DFT results

According to r2SCAN with half a core hole, an O atom (neighbours Ga at 2.08 Å (which has 4 O), In at 2.09 Å (5 O), In at 2.14 Å (5 O), In at 2.50 Å (6 O); 2.47 Å from the defect) at an O vacancy (charge +2; the missing O was bonded to 1 In, 1 Ga and 1 Zn; nearest metals Ga at 2.2 Å, In at 2.5 Å, Zn at 2.6 Å, In at 3.1 Å and Ga at 3.5 Å) in In-Ga-Zn oxide (amorphous, 3:2:1 metal atomic ratio) (spectral broadening 1 eV, measured ZnO peak used as the energy calibration standard) (remark: not checked against measurements; a learned potential made the glass) has an O K-edge absorption cross section at the 1st of 3 peaks of 1.40 Mb, a maximum cross-section σ_max of O K-edge absorption peak 2 of 3 of 0.65 Mb and a photoabsorption cross-section σ at the 3rd of 3 O K-edge peaks of 0.96 Mb. According to HSE06 on r2SCAN geometries, Si-site N at the Si-core 90° partial (Shockley type, basal plane) in hexagonal carborundum (P6₃mc, No. 186) (4H polytype, Burgers vector 1/3⟨1-100⟩, line along ⟨11-20⟩, glide plane (0001), core structure: glide set, with the double-period reconstruction, one defect per 12.3 Å of line) (remark: the same calculation in r2SCAN missed its lab check in Si) has a binding energy to the dislocation (positive = attractive) at a Fermi level 0.6 eV above the VBM of 2.75 eV and a binding energy to the dislocation (positive = attractive) at a Fermi level 2.91 eV above the VBM of 3.60 eV. At the HSE06 on r2SCAN geometries level, Bi on P's site at the P core of the 30° Shockley partial in InP (F-43m) (Burgers vector 1/6⟨112⟩, line along ⟨110⟩, glide plane (111), core structure: glide set, with its core atoms paired along the line, one defect per 16.7 Å of line) (remark: the same calculation in r2SCAN missed its lab check in Si) shows a binding energy to the dislocation (positive = attractive) at a Fermi level 0.55 eV above the VBM of 0.36 eV and a binding energy to the dislocation (positive = attractive) at a Fermi level 1.29 eV above the VBM of 0.43 eV. According to transition-state theory on HSE06-D3(BJ)//r2SCAN+rVV10, the etch step (*N)2(*NH)Si(NH2) + HI(g) → (*N)2(*NH)SiI + NH3(g) (HI replacing NH2) on β-phase Si₃N₄(0001) with mixed surface termination, 6.0 NH₂ plus 6.0 NH per nm² (1.50 nm^2 surface supercell) (remark: r2SCAN+rVV10 missed its lab check on barriers; a higher saddle may lie on the way; the saddle covers only a later part of the step; the saddle may be that of another motion) has a log10 of the surface reaction rate constant in s⁻¹ at 25 °C, from the adsorbed state of -20.7, a log10 of the surface reaction rate constant in s⁻¹ at 250 °C, from the adsorbed state of -5.9 and a log10 of the surface reaction rate constant in s⁻¹ at 600 °C, from the adsorbed state of 2.1. At the DFT (r2SCAN) level, Ge at the Σ11 (113)[1-10] symmetric tilt grain boundary in fcc Rh (substituting for Rh 2.3 Å from the boundary plane, one solute atom per 0.84 nm²) (remark: this method missed its lab check) shows an energy of the segregated solute minus that of the solute on a substitutional site in bulk Rh of 0.06 eV. At the transition-state theory on RPBE//r2SCAN+rVV10 level, the ligand transfer F* + AlCl(CH3)2 → Cl* + AlF(CH3)2, which hands Cl to the added Zr atom (originally bonded to 6 F; already with 1 Cl in place of as many F) on β-ZrF4(100) with one added ZrF4 unit (1.54 nm² cell) (remark: r2SCAN+rVV10 missed its lab check on barriers; a lower path may exist; the products lie above the transition state) shows a lg(r/s⁻¹) per free surface site at 250 °C, starting from the gas at a pressure of 1 Torr of -2.0, a lg(r/s⁻¹) per free surface site at 350 °C, starting from the gas at a pressure of 1 Torr of -1.8, a log10 of the surface reaction rate constant in s⁻¹ at 150 °C, from the adsorbed state of 4.9, a log10 of the surface reaction rate constant in s⁻¹ at 250 °C, from the adsorbed state of 6.4 and a log10 of the surface reaction rate constant in s⁻¹ at 350 °C, from the adsorbed state of 7.4. At the r2SCAN+rVV10 level, the band of the antisymmetric Ru-N stretch of NH2 bonded to two Ru (one mode per cell) at the reacting site before the step NH2* → NH* + H* (earlier: NH2 is adsorbed alone) on pristine Ru(0001) (supercell cross-section 1.0 nm²) (remark: not checked against measurements) shows an IR intensity per cell with the field normal to the surface of 0.0 km/mol. According to HSE06-D3(BJ)//r2SCAN+rVV10, the ligand transfer F* + SiCl2(CH3)2 → Cl* + SiFCl(CH3)2, which hands Cl to the added Ga atom (originally bonded to 6 F) on GaF₃(011̄2) carrying one additional GaF₃ formula unit (2.01 nm^2 surface supercell) (remark: not checked against measurements; the product has a lower form) has an energy of reaction between the separated reactants and the separated products of -0.51 eV. At the HSE06 ΔSCF on r2SCAN+rVV10 geometries level, a C atom (bonded to H and 2 C, and to Ge of the surface; one of 2 alike) of intact adsorbed benzene on bare Ge(100) slab with p(2×2) dimer buckling (coverage = 0.78/nm2) (remark: not checked against measurements) shows a core-level C 1s binding-energy shift (relative to C bonded to H and 2 C in gaseous C6H6) of -1.35 eV. At the LC-ωPBE-D3(BJ)/SMD//B3LYP-D4 level, H₃O⁺-mediated Si–N hydrolysis in the SiN_x cluster model Si(NH₂)₂(OH)-NHSiH₃ in aqueous acid (4 additional explicit H₂O, etchant at 1 mol L⁻¹, associative reaction path) (remark: this method missed its lab check; the change with temperature is unreliable; probably overstates the barrier, as another protonated group would leave first; ωB97M-V's Si-N barriers are far below those from measured etch rates) shows a common logarithm of the transition-state theory (TST) rate per bond per second in 1 molar etchant at 80 °C of 3.8 and a common logarithm of the transition-state theory (TST) rate per bond per second in 1 molar etchant at 160 °C of 5.2. According to transition-state theory on ωB97M-V//r2SCAN+rVV10, the reaction O-H* + AlMe2(OiPr) → O-AlMe(OiPr)* + CH4 (first ligand exchange) on amorphous Ta2O5 with 4.7 OH per nm² (1.27 nm² cell) (remark: r2SCAN+rVV10 missed its lab check on barriers; one patch of a glass that a learned potential made) has a log10 of the surface reaction rate constant in s⁻¹, starting from the adsorbed state, at 100 °C of 0.5, a log10 of the surface reaction rate constant in s⁻¹, starting from the adsorbed state, at 200 °C of 2.9, a log10 of the surface reaction rate constant in s⁻¹, starting from the adsorbed state, at 300 °C of 4.4 and a log10 of the surface reaction rate constant in s⁻¹, starting from the adsorbed state, at 400 °C of 5.5. At the r2SCAN+rVV10 level, the reaction Al-O + HF → Al-F + H-O of one molecule with one Al-O bond in glassy MgAl₂O₄ (at one 1.75 Å bond picked for a low product, with the attacked Al bonded to 4 O, and the leaving O to 2 Al and 1 Mg at angles of 96° and 132° to the bond, in the product) (remark: a learned potential made the glass; other bonds change too; the molecule falls apart with no barrier; the attacked bond doesn't fully break) shows a separation between the Al under attack and the departing O of 1.76 Å, a r(Al_attacked–F_molecule) of 2.11 Å, a distance of the transferred hydrogen atom from the molecule's fluorine atom of 2.76 Å and a d(O_leaving–H_transferred) of 0.99 Å. According to DFT (r2SCAN), B_Ga substitutional defect in the Ga core of a 60° full dislocation in cubic gallium monoarsenide (F4̄3m, No. 216) (Burgers vector 1/2⟨110⟩, line along ⟨110⟩, glide plane (111), core structure: glide set, with a 5/7 ring and a single period, one defect per 16.0 Å of line) has a shortest interatomic distance from B in the bulk crystal (charge state 0) of 2.17 Å, a Lowdin charge of B, bulk defect in charge state 0 of -0.37 e and a relaxation volume in the bulk, charge state 0 of -21.4 Å^3. According to ωB97X-D3(BJ), the post-reaction complex of the ligand exchange SiHCl₃ + Ga(CH₃)₃ → SiHCl₂CH₃ + Ga(CH₃)₂Cl in the gas phase (singlet state) has a Ga–Cl separation for the bond created by the reaction of 2.20 Å and a Mayer bond index of the Ga-Cl bond that the reaction creates of 0.92. At the RPBE level, an isolated Ir adatom on Au(100) (remark: the same calculation in r2SCAN+rVV10 missed its lab check on barriers; the adatom is metastable, as it's lower once it enters or rearranges the surface; functionals disagree on its spin) shows an adatom migration barrier for hopping in the most favorable direction of 1.399 eV and an E_exch, barrier for swapping with a top-layer atom of 0.064 eV. At the r2SCAN+rVV10 level, La-substituted polar orthorhombic HfO₂ with La on 6.25% of cation sites and 1.56% of the O sites vacant to compensate it ((001)-oriented film at -2% epitaxial strain, biaxial, one Hf₃₀La₂O₆₃ special quasirandom structure, uniform switching through the Pbcm phase, oxygen ions passing through the cation planes) shows a volume per cation site (TS) of 32.66 Å^3 and a calculated Eg (at the transition state) of 3.9 eV.